Calculated properties

Hf2TiVO8 (space group Cm) by GGA-PBE -> largest single-site spin moment (m_max) 0.952 Bohr magnetons, ΔE_mix vs. Cm Ti3VO8 and Cm Hf3VO8 18.31 meV/atom
Ti2AlC MAX phase, substitutional zinc impurity at the aluminum site, 25% Zn by DFT-LDA -> density of states N(E) averaged over approximately E_F ± 0.4 eV 0.486 states/eV per atom